First-principles data

We ran transition-state theory on RPBE on a single Ta adatom on Pd(111) (remark: the same calculation in r2SCAN+rVV10 missed its lab check on barriers; the program warned about an electronic state; the slab's magnetism may be an artefact; the prefactor is assumed, and may be tenfold off; only a scale, as the barrier is under 3 kT) and found that its per-path rate constant for hopping in the lowest-barrier direction at 100 °C is 3.9e+11 s⁻¹, its per-path rate constant for hopping in the lowest-barrier direction at 250 °C is 1.3e+12 s⁻¹ and its per-path rate constant for hopping in the lowest-barrier direction at 400 °C is 2.7e+12 s⁻¹.
We ran transition-state theory on RPBE with r2SCAN+rVV10's prefactor on isolated Mo_ad on Au(111) (biaxial tension, ε = 1.5%) (remark: not checked against measurements; only a scale, as the barrier is under 3 kT) and found that its per-path rate constant for hopping in the lowest-barrier direction at 25 °C is 2.7e+11 s⁻¹, its per-path rate constant for hopping in the lowest-barrier direction at 100 °C is 4.1e+11 s⁻¹, its per-path rate constant for hopping in the lowest-barrier direction at 250 °C is 6.3e+11 s⁻¹ and its per-path rate constant for hopping in the lowest-barrier direction at 400 °C is 8.1e+11 s⁻¹.
When Cr_1 on Rh(111) is calculated with transition-state theory on RPBE with PBEsol's prefactor (remark: the same calculation in r2SCAN+rVV10 missed its lab check on barriers; functionals disagree on its spin; only a scale, as the barrier is under 3 kT), the per-path rate constant for hopping in the lowest-barrier direction at 250 °C is 2.2e+11 s⁻¹ and the per-path rate constant for hopping in the lowest-barrier direction at 400 °C is 3.8e+11 s⁻¹.
We ran transition-state theory on rev-vdW-DF2 on Pb/Ru(0001) (single adatom, 1 ML H in fcc hollows) (remark: the same calculation in r2SCAN+rVV10 missed its lab check on barriers; the prefactor is assumed, and may be tenfold off; only a scale, as the barrier is under 3 kT) and found that its per-path rate constant for hopping in the lowest-barrier direction at 25 °C is 1.2e+12 s⁻¹, its per-path rate constant for hopping in the lowest-barrier direction at 100 °C is 2e+12 s⁻¹, its per-path rate constant for hopping in the lowest-barrier direction at 250 °C is 4.2e+12 s⁻¹ and its per-path rate constant for hopping in the lowest-barrier direction at 400 °C is 6.7e+12 s⁻¹.
We ran transition-state theory on rev-vdW-DF2 on one V atom adsorbed on the Ta-terminated side of a clean θ-TaN(0001) slab (remark: the same calculation in r2SCAN+rVV10 missed its lab check on barriers) and found that its per-path rate constant for hopping in the lowest-barrier direction at 25 °C is 1.6e+10 s⁻¹ and its per-path rate constant for hopping in the lowest-barrier direction at 100 °C is 4.1e+10 s⁻¹.
When a single Ta adatom on monolayer h-BN under 1.5% of biaxial tension is calculated with transition-state theory on r2SCAN+rVV10 (remark: this method missed its lab check on barriers; the search for paths was incomplete; a saddle lies slightly off the traced path; the program warned about an electronic state; assumes that the spin changes freely along the path; functionals disagree on its spin), the per-path rate constant for hopping in the lowest-barrier direction at 25 °C is 4e+08 s⁻¹, the per-path rate constant for hopping in the lowest-barrier direction at 100 °C is 1.6e+09 s⁻¹, the per-path rate constant for hopping in the lowest-barrier direction at 250 °C is 8.2e+09 s⁻¹ and the per-path rate constant for hopping in the lowest-barrier direction at 400 °C is 2e+10 s⁻¹.
We ran transition-state theory on r2SCAN+rVV10 with RPBE's prefactor on Cl_1 on Fe(100) (remark: this method missed its lab check on barriers; only a scale, as the barrier is under 3 kT) and found that its per-path rate constant for hopping in the lowest-barrier direction at 25 °C is 2.3e+11 s⁻¹, its per-path rate constant for hopping in the lowest-barrier direction at 100 °C is 3.6e+11 s⁻¹, its per-path rate constant for hopping in the lowest-barrier direction at 250 °C is 6.2e+11 s⁻¹ and its per-path rate constant for hopping in the lowest-barrier direction at 400 °C is 8.3e+11 s⁻¹.
We ran transition-state theory on r2SCAN+rVV10 with RPBE's prefactor on Sn_1 on Ni(100) (remark: this method missed its lab check on barriers) and found that its per-path rate constant for hopping in the lowest-barrier direction at 25 °C is 2600 s⁻¹, its per-path rate constant for hopping in the lowest-barrier direction at 100 °C is 160000 s⁻¹, its per-path rate constant for hopping in the lowest-barrier direction at 250 °C is 1.8e+07 s⁻¹ and its per-path rate constant for hopping in the lowest-barrier direction at 400 °C is 2.4e+08 s⁻¹.
We ran transition-state theory on r2SCAN+rVV10 on a lone N adatom on W-terminated WC(0001) with nothing else adsorbed (remark: this method missed its lab check on barriers) and found that its per-path rate constant for hopping in the lowest-barrier direction at 25 °C is 0.00012 s⁻¹, its per-path rate constant for hopping in the lowest-barrier direction at 100 °C is 0.31 s⁻¹, its per-path rate constant for hopping in the lowest-barrier direction at 250 °C is 2400 s⁻¹ and its per-path rate constant for hopping in the lowest-barrier direction at 400 °C is 350000 s⁻¹.
When one In adatom on Cl/Si(100)-(2×1) with Cl–Si–Si–Cl dimers is calculated with transition-state theory on PBEsol with r2SCAN+rVV10's prefactor (remark: the same calculation in r2SCAN+rVV10 missed its lab check on barriers), the per-path rate constant for hopping in the lowest-barrier direction at 25 °C is 27000 s⁻¹, the per-path rate constant for hopping in the lowest-barrier direction at 100 °C is 880000 s⁻¹, the per-path rate constant for hopping in the lowest-barrier direction at 250 °C is 4.6e+07 s⁻¹ and the per-path rate constant for hopping in the lowest-barrier direction at 400 °C is 4.1e+08 s⁻¹.
We ran transition-state theory on r2SCAN+rVV10 on a single Sb adatom on Pt(111) (remark: this method missed its lab check on barriers; the program warned about an electronic state) and found that its per-path rate constant for hopping in the lowest-barrier direction at 25 °C is 3.3e+07 s⁻¹, its per-path rate constant for hopping in the lowest-barrier direction at 100 °C is 3.1e+08 s⁻¹, its per-path rate constant for hopping in the lowest-barrier direction at 250 °C is 4.1e+09 s⁻¹ and its per-path rate constant for hopping in the lowest-barrier direction at 400 °C is 1.7e+10 s⁻¹.
When a single Mo adatom on Al(111) with Pb in a quarter of its top layer is calculated with transition-state theory on r2SCAN+rVV10 (remark: not checked against measurements; the adatom is metastable, as it's lower once it enters or rearranges the surface; functionals disagree on its spin; the added element's arrangement is assumed; the prefactor is assumed, and may be tenfold off), the per-path rate constant for hopping in the lowest-barrier direction at 25 °C is 0.038 s⁻¹, the per-path rate constant for hopping in the lowest-barrier direction at 100 °C is 34 s⁻¹, the per-path rate constant for hopping in the lowest-barrier direction at 250 °C is 86000 s⁻¹ and the per-path rate constant for hopping in the lowest-barrier direction at 400 °C is 7.1e+06 s⁻¹.
We ran transition-state theory on r2SCAN+rVV10 on a lone Y ad-atom directly on MgO(100), with no layer in between (remark: this method missed its lab check on barriers) and found that its per-path rate constant for hopping in the lowest-barrier direction at 25 °C is 1.0 s⁻¹, its per-path rate constant for hopping in the lowest-barrier direction at 100 °C is 280 s⁻¹, its per-path rate constant for hopping in the lowest-barrier direction at 250 °C is 180000 s⁻¹ and its per-path rate constant for hopping in the lowest-barrier direction at 400 °C is 6.2e+06 s⁻¹.
We ran transition-state theory on PBEsol with r2SCAN+rVV10's prefactor on Ga/1T-HfS2 monolayer (single adatom) (remark: the same calculation in r2SCAN+rVV10 missed its lab check on barriers) and found that its per-path rate constant for hopping in the lowest-barrier direction at 25 °C is 2.2e+09 s⁻¹, its per-path rate constant for hopping in the lowest-barrier direction at 100 °C is 8.3e+09 s⁻¹ and its per-path rate constant for hopping in the lowest-barrier direction at 250 °C is 3.8e+10 s⁻¹.
We ran transition-state theory on rev-vdW-DF2 on Ir/β-Mo2N(001) (single adatom, clean surface) (remark: the same calculation in r2SCAN+rVV10 missed its lab check on barriers; the adatom is metastable, as it's lower once it enters or rearranges the surface) and found that its per-path rate constant for hopping in the lowest-barrier direction at 25 °C is 1.1e-12 s⁻¹, its per-path rate constant for hopping in the lowest-barrier direction at 100 °C is 7.3e-08 s⁻¹, its per-path rate constant for hopping in the lowest-barrier direction at 250 °C is 0.022 s⁻¹ and its per-path rate constant for hopping in the lowest-barrier direction at 400 °C is 24 s⁻¹.
When a single adatom of Co on Cu(111) with one quarter of its top-layer sites taken by Sn is calculated with transition-state theory on RPBE with r2SCAN+rVV10's prefactor (remark: not checked against measurements; the added element's arrangement is assumed), the per-path rate constant for hopping in the lowest-barrier direction at 25 °C is 390000 s⁻¹, the per-path rate constant for hopping in the lowest-barrier direction at 100 °C is 9.3e+06 s⁻¹, the per-path rate constant for hopping in the lowest-barrier direction at 250 °C is 3.5e+08 s⁻¹ and the per-path rate constant for hopping in the lowest-barrier direction at 400 °C is 2.6e+09 s⁻¹.
When a single Ge adatom on monolayer MoTe2 is calculated with transition-state theory on r2SCAN+rVV10 (remark: this method missed its lab check on barriers; functionals disagree on its spin), the per-path rate constant for hopping in the lowest-barrier direction at 25 °C is 1.7e+09 s⁻¹ and the per-path rate constant for hopping in the lowest-barrier direction at 100 °C is 4.9e+09 s⁻¹.
When B_1 on Ta(110) is calculated with transition-state theory on RPBE with r2SCAN+rVV10's prefactor (remark: the same calculation in r2SCAN+rVV10 missed its lab check on barriers), the per-path rate constant for hopping in the lowest-barrier direction at 25 °C is 7.6e-06 s⁻¹, the per-path rate constant for hopping in the lowest-barrier direction at 100 °C is 0.032 s⁻¹, the per-path rate constant for hopping in the lowest-barrier direction at 250 °C is 430 s⁻¹ and the per-path rate constant for hopping in the lowest-barrier direction at 400 °C is 85000 s⁻¹.
When Pd_1 on Ir(111) is calculated with transition-state theory on RPBE with r2SCAN+rVV10's prefactor (remark: the same calculation in r2SCAN+rVV10 missed its lab check on barriers), the per-path rate constant for hopping in the lowest-barrier direction at 25 °C is 3.3e+09 s⁻¹, the per-path rate constant for hopping in the lowest-barrier direction at 100 °C is 1.2e+10 s⁻¹ and the per-path rate constant for hopping in the lowest-barrier direction at 250 °C is 5e+10 s⁻¹.
When a single Mg adatom on bare wurtzite ZnO(10-10) is calculated with transition-state theory on r2SCAN+rVV10 (remark: this method missed its lab check on barriers; the adatom is metastable, as it's lower once it enters or rearranges the surface), the per-path rate constant for hopping in the lowest-barrier direction at 25 °C is 7.9e+08 s⁻¹, the per-path rate constant for hopping in the lowest-barrier direction at 100 °C is 4.7e+09 s⁻¹, the per-path rate constant for hopping in the lowest-barrier direction at 250 °C is 3.6e+10 s⁻¹ and the per-path rate constant for hopping in the lowest-barrier direction at 400 °C is 1.1e+11 s⁻¹.
When a single Si adatom on 4H-SiC(0001), with one H on each top Si atom is calculated with transition-state theory on PBEsol (remark: the same calculation in r2SCAN+rVV10 missed its lab check on barriers; the adatom is metastable, as it's lower once it enters or rearranges the surface; it has partly or wholly broken a bond of the surface; the prefactor is assumed, and may be tenfold off), the per-path rate constant for hopping in the lowest-barrier direction at 25 °C is 0.030 s⁻¹, the per-path rate constant for hopping in the lowest-barrier direction at 100 °C is 28 s⁻¹, the per-path rate constant for hopping in the lowest-barrier direction at 250 °C is 75000 s⁻¹ and the per-path rate constant for hopping in the lowest-barrier direction at 400 °C is 6.4e+06 s⁻¹.